At the ωB97M-V//r2SCAN+rVV10 level, Hf(NEt2)4 adsorbed on amorphous Al2O3 with 7.2 OH per nm² (molecular adsorbate, areal density 0.45 nm⁻²) (remark: not checked against measurements; one small patch, and a learned potential made the glass; the surface is metastable, as it has a lower form; at best metastable, as a reacted form is lower in r2SCAN+rVV10) shows an adsorption energy (negative if bound) of -1.55 eV.

According to HSE06, nitrogen in an interstitial position in γ-indium(II) selenide (chemical potentials referenced to the elemental phases) (remark: a lower state may be missing; not checked against measurements) has a formation energy with Fermi level in mid gap of 2.73 eV, a most stable charge with Fermi level in mid gap of -1 e, a formation energy with Fermi level at valence band top (charge +1) of 2.94 eV, a formation energy with Fermi level at valence band top (charge 0) of 2.97 eV and a formation energy with Fermi level at valence band top (charge -1) of 3.31 eV.

At the HSE06 ΔSCF level, an O atom (bonded to 1 Si at 1.67 Å, 1 Hf at 2.14 Å and 1 Zr at 2.19 Å; 2.1 Å from the defect's centre; 0.5 Å into the orthorhombic Hf0.5Zr0.5O2 from the interface) at an O vacancy (charge +2; 0.3 Å into the orthorhombic Hf0.5Zr0.5O2 from the interface) in a stack of orthorhombic-phase (100) Hf₀.₅Zr₀.₅O₂ on top of a-SiO₂ (remark: atoms' shifts narrowly missed their lab check; one small model of the interface; the alloy is an ordered stand-in; includes a wider rearrangement of the stack; atoms move off their sites; the defect has rebonded away from its first site) shows a core-level O 1s binding-energy shift (relative to the mean line inside the orthorhombic Hf0.5Zr0.5O2 without the defect) of 1.78 eV.

According to LAK on r2SCAN geometries, an O atom (bonded to 1 Ga and 2 Zn; to 1 In, 1 Ga and 2 Zn without the defect; 3.56 Å from the defect) at interstitial H (charge -1; as a hydroxyl; nearest metals In at 2.5 Å, In at 2.5 Å, In at 2.7 Å, Zn at 2.8 Å and Zn at 2.8 Å) in a-InGaZnO₄ model prepared by cooling at 3 K/ps (remark: such values missed their lab check; a learned potential made the glass; it may ionize in a larger cell; metals trap two of the electrons, and in HSE06 such forms are almost never as stable as charge +1; includes a lasting rearrangement of the glass) has a quadrupole coupling C_Q of ¹⁷O of -5.73 MHz.

At the r2SCAN+rVV10 + spin-orbit coupling level, Al on Mo's site in free-standing monolayer 2H-MoTe2 (remark: such values missed their lab check) shows a transition level above valence band (-1/-2) of 1.17 eV, a transition level below conduction band (-1/-2) of -0.14 eV and a transition level relative to the vacuum level (-1/-2) of -3.77 eV.

At the ωB97M(2)//PBE0-D3(BJ) level, the gas-phase reaction SnMe3(nBu) → SnMe3 + nBu shows a bond dissociation enthalpy at 298 K of 284.6 kJ/mol.

At the HSE06-D3(BJ)//r2SCAN+rVV10 with a CCSD(T) cluster correction level, the etch step H(g) → H (on its neighbour Si), with the surface's Si-Si parted (the first reaction of H• near the Si-Si dimer bond of (*O)(*Si)(*SiH)SiH; O inserted in one of its back bonds) on Si(100)(2×1)-H, one H atop each dimer atom (1.18 nm² supercell) (remark: not checked against measurements) shows a reaction energy (from the separated reactants to the product) of -0.85 eV.

According to PBEsol, the 91-degree asymmetric boundary where the (9 1̄ 2) face of one C11b WSi₂ grain meets the (0 1 5̄) face of another (remark: not checked against measurements; a lower structure may exist) has a grain boundary energy of 2.26 J/m².

According to PBEsol ΔSCF on r2SCAN+rVV10 geometries, a surface O atom (bonded to Ti, and to Ti of the adsorbate; level with the adsorbate-free surface's top heavy atom; one of 2 alike) beside the adsorbed product of the step O-H* + O-TiCl3* → (O)2TiCl2* + HCl (earlier: TiCl4 binds at O-H and loses Cl as HCl) on hydroxylated anatase TiO₂(001) at a terminal OH coverage of 4.7 nm⁻² (adsorption density 0.78 nm⁻²) (remark: its lab check passed, but had no case like this; the real surface's full reconstruction is left out; the product may have lower forms) has a core-level O 1s binding energy (from the vacuum level of the adsorbate-free surface, calibrated to one measured line) of 536.10 eV and a core-level O 1s binding-energy shift (relative to the substrate's own line) of 0.41 eV.

According to r2SCAN+rVV10//rev-vdW-DF2, the reaction N(CH3)2* + NH3* → HN(CH3)2* + NH2* on Mo/N-terminated β-Mo2N(001) (remark: not checked against measurements; the program warned about an electronic state) has a reaction energy (each species adsorbed separately) of -0.19 eV.

According to r2SCAN+rVV10, the reaction Ga-O + H2O → Ga-OH + H-O of one molecule with one Ga-O bond in glassy Ga₂O₃ (single typical site: bond length 1.84 Å, Ga under attack with 4 O neighbors, departing O with 3 Ga neighbors and angles to the bond of 114° and 114°) (remark: a learned potential made the glass; other bonds change too; the attacked bond doesn't fully break) has a zero-point correction to the transition-state energy (relative to the free gas and the empty glass) of 0.02 eV and a zero-point correction to the reaction energy (from the free gas and the empty glass) of 0.15 eV.

According to r²SCAN, an O atom (bonded to 2 Ga and 2 Zn at 1.87 to 2.15 Å) in amorphous phase of In-Ga-Zn-O with 1:2:1 cation stoichiometry (defect-free, melt-quenched sample 4) (remark: such values missed their lab check; a learned potential made the glass) has a quadrupole coupling C_Q of ¹⁷O of -3.80 MHz and a field-gradient asymmetry η of 0.86.

At the harmonic transition-state theory on optB88-vdW//rev-vdW-DF2 level, the loss of one H atom from adsorbed CHC to the Ru(101̄5) surface, leaving C2* and H* (remark: the same calculation in rev-vdW-DF2 missed its lab check on barriers) shows a log10 of the forward rate constant in s⁻¹ (200 °C) of 5.8, a log10 of the forward rate constant in s⁻¹ (300 °C) of 7.1, a log10 of the forward rate constant in s⁻¹ (400 °C) of 8.1 and a log10 of the backward rate constant in s⁻¹ (300 °C, per site at unit coverages) of 6.3.

According to scalar-relativistic r2SCAN, a free pair of neutral tantalum and gold atoms (μ < 0 if Au is δ−, lowest-energy electronic solution found) has a dipole moment (1.6 Å apart) of -2.43 D, a dipole moment (1.8 Å apart) of -1.57 D, a dipole moment (2 Å apart) of -1.06 D and a dipole moment (2.2 Å apart) of -1.15 D.

At the r2SCAN+rVV10 level, the reaction O-H* + HfCl4 → O-HfCl3* + HCl (first ligand exchange) on dried amorphous SiO2, with strained, exposed Si and 1.4 free OH per nm² (1.45 nm² supercell) (remark: not checked against measurements; one patch of a glass that a learned potential made) shows an adsorption energy before reaction (negative if bound) of -1.23 eV, a reaction energy (from the separated reactants to the separated products) of -0.32 eV, a reaction energy (from the separated reactants to the adsorbed products, before desorption) of -0.81 eV and a desorption energy of the gaseous product of 0.49 eV.

According to optB88-vdW//rev-vdW-DF2, the reaction tmm* → CH2C(CH)CH2* + H* on Mo(111) (tmm: trimethylenemethane) (remark: the same calculation in rev-vdW-DF2 missed its lab check) has an activation barrier from the adsorbed reactant of 0.95 eV.

At the scalar-relativistic ωB97M-V level, a free pair of neutral indium and lanthanum atoms (lowest potential curve found, separated-atom asymptote set to zero) (remark: not checked against measurements) shows an interaction energy (0.35 Å apart) of 9905.9 eV, an interaction energy (0.4 Å apart) of 6916.2 eV, an interaction energy (0.45 Å apart) of 4954.4 eV, an interaction energy (0.5 Å apart) of 3640.2 eV, an interaction energy (0.6 Å apart) of 2011.4 eV and an interaction energy (0.7 Å apart) of 1187.6 eV.

According to PBEsol + Boltzmann transport with a constant mean free path, rutile-type tantalum(IV) oxide (r²SCAN geometry) (remark: not checked against measurements; the lattice has imaginary phonons at 295 K in one or more functionals) has a transverse orbital magnetoresistance Δρ/ρ (averaged over three axes, with field times mean free path at 100 T nm) of 0.17 %, a transverse orbital magnetoresistance Δρ/ρ (averaged over three axes, with field times mean free path at 1000 T nm) of 11 %, a longitudinal orbital magnetoresistance Δρ/ρ (averaged over three axes, with field times mean free path at 100 T nm) of 0.13 % and a longitudinal orbital magnetoresistance Δρ/ρ (averaged over three axes, with field times mean free path at 1000 T nm) of 7.2 %.

According to r2SCAN+rVV10, NO adsorbed on hydroxylated bixbyite Y2O3(111), with 3.1 bridging OH per nm² (coverage 0.52 per nm², intact) has a net Bader charge on the adsorbate of -0.55 e, a vacuum level shift on adsorption of 0.34 eV and a magnitude of the adsorbate's Hirshfeld spin moment of 0.85 μB.

According to r2SCAN + harmonic transition-state theory, a Ga DB (As_2O back-bonded) near Al₂O₃/In₀.₅Ga₀.₅As(001) with cation termination (0.5 Å into the In0.5Ga0.5As from interface 1, the upper cation-terminated (001) face of In0.5Ga0.5As against Al2O3, total charge +1, reaction: Ga-H + H in a bond of the channel → bare Ga + H2) (remark: one path at one site in one model; the bonds that change differ from those named; the products have a lower arrangement; only H's modes are counted; no tunnelling; not checked against measurements) has a kinetic isotope effect on the reverse rate, hydrogen over deuterium (at 125 °C) of 2.6 and a kinetic isotope effect on the reverse rate, hydrogen over deuterium (at 400 °C) of 2.2.

According to r2SCAN+rVV10, P21/c-phase HfO₂ doped with yttrium (6.25% of cations), with oxygen vacancies on 1.56% of oxygen sites for charge compensation and on another 1.56% without compensation (zero external stress, random alloy modelled by one Hf₃₀Y₂O₆₂ SQS) has an effective coordination number of Y of 6.3, a mean bond length of Y of 2.234 Å, an effective coordination number of Hf of 6.5, a mean bond length of Hf of 2.123 Å, an effective coordination number of O of 3.4 and a mean bond length of O of 2.129 Å.

At the harmonic transition-state theory on RPBE//rev-vdW-DF2 level, MoO* dissociation to Mo* and O* on the Si-terminated Mo₃Si(110) surface (remark: the saddle has no imaginary mode on a rigid slab) shows a log10 of the forward rate constant in s⁻¹ (200 °C) of 2.3, a log10 of the forward rate constant in s⁻¹ (300 °C) of 4.2, a log10 of the forward rate constant in s⁻¹ (400 °C) of 5.5 and a log10 of the backward rate constant in s⁻¹ (300 °C, per site at unit coverages) of 10.4.

According to ωB97M(2)//PBE0-D3(BJ), the gas-phase reaction SiH3(NSi2H6) + HF → SiH2F(NSi2H6) + H2 (NSi2H6: disilylamido) has a reaction enthalpy at 298 K of -136.1 kJ/mol.

At the RPBE//rev-vdW-DF2 level, adsorbed atomic I on Si-terminated IrSi(011) (cell with b < a < c) (remark: the same calculation in rev-vdW-DF2 missed its lab check on binding energies) shows a harmonic free energy of adsorption at 10 Pa (200 °C) of -1.15 eV, a harmonic free energy of adsorption at 10 Pa (300 °C) of -0.95 eV and a harmonic free energy of adsorption at 10 Pa (400 °C) of -0.74 eV.